Calculated properties

Compound, System, Theory, Remark, Highest occupied molecular orbital (HOMO) energy with respect to the vacuum on the atom's side of the sheet [eV], E_LUMO vs. vacuum level on the side with the atom [eV]
"one In atom on free-standing single-layer h-BN with a tetravacancy (one N and its three neighbours) having 6 H-terminated rim atoms, one H each", "adsorption geometry, 74-atom sheet under periodic boundary conditions", r2SCAN+rVV10, -, -3.31, -2.38
one Li atom on a freestanding ML h-BN membrane with a double-vacancy (DV) defect, "adsorption geometry, 70-atom sheet under periodic boundary conditions", HSE06+rVV10 on r2SCAN+rVV10 geometries, -, -6.04, -3.88
lone Co atom on a substrate-free pristine InSe single layer, "adsorption geometry, 64-atom sheet under periodic boundary conditions", HSE06+rVV10 on r2SCAN+rVV10 geometries, -, -5.29, -4.15
"one Ag atom on free-standing monolayer h-BN with a single B vacancy, at 2% biaxial tension", "adsorption geometry, 71-atom sheet under periodic boundary conditions", r2SCAN+rVV10, -, -5.70, -4.10
Pt single atom + V_S(top) in free-standing GaS monolayer, "binding site reached from above, in-plane periodic sheet, 63 atoms per cell excluding the adatom", r2SCAN+rVV10, -, -6.39, -3.65
one potassium atom on an unsupported 1H-phase WSe2 monolayer with one selenium vacancy on the upper side, "binding site reached from above, in-plane periodic sheet, 80 atoms per cell excluding the adatom", HSE06+rVV10 on r2SCAN+rVV10 geometries, -, -4.29, -3.19
"one Al atom on free-standing monolayer 1H-MoS2 with one S vacancy in the upper face, at 4% biaxial tension", "where it lands from above, in a periodic sheet of 80 atoms", r2SCAN+rVV10, -, -5.70, -5.45
Pt single atom on freestanding 1H-MoS2 (monolayer) with a 21.8° tilt grain boundary of 5-7 dislocation cores and S-S bonds, "adsorption geometry, 120-atom sheet under periodic boundary conditions", r2SCAN+rVV10, "the cell has a second, opposite boundary", -5.41, -5.37
one Na atom on free-standing monolayer 1H-WSe2 with one Se vacancy in the upper face, "where it lands from above, in a periodic sheet of 80 atoms", HSE06+rVV10 on r2SCAN+rVV10 geometries, -, -4.53, -3.45
one platinum atom on an unsupported 1H-phase MoTe2 monolayer with one tellurium vacancy on the upper side, "binding site reached from above, in-plane periodic sheet, 62 atoms per cell excluding the adatom", r2SCAN+rVV10, -, -5.03, -4.10
one Fe atom on suspended single-layer 1H-WS2 with a pair of neighbouring V_S in the upper face, "binding site reached from above, in-plane periodic sheet, 79 atoms per cell excluding the adatom", r2SCAN+rVV10, -, -4.99, -4.40
one Co atom on free-standing monolayer 1H-WSe2 with a vacancy of one W and three of its Se neighbours (cut from the upper face), "where it lands from above, in a periodic sheet of 77 atoms", r2SCAN+rVV10, -, -5.03, -4.35
lone Li atom on a substrate-free pristine GaSe single layer, "adsorption geometry, 64-atom sheet under periodic boundary conditions", HSE06+rVV10 on r2SCAN+rVV10 geometries, the spin state depends on the k-mesh, -3.25, -2.95
single Co atom on freestanding 1T-HfS2 monolayer with two S vacancies at nearest sites on opposite faces, "adsorption geometry, 46-atom sheet under periodic boundary conditions", r2SCAN+rVV10, the spin state depends on the k-mesh, -5.13, -4.98
lone hafnium (Hf) atom on free-standing monolayer hexagonal BN with a single B vacancy whose 3 surrounding atoms are O-substituted, "adsorption geometry, 71-atom sheet under periodic boundary conditions", r2SCAN+rVV10, -, -2.80, -1.83
single Cr atom on freestanding 1T-PtSe2 monolayer with two Se vacancies at nearest sites on opposite faces, "adsorption geometry, 46-atom sheet under periodic boundary conditions", HSE06+rVV10 on r2SCAN+rVV10 geometries, -, -5.59, -4.95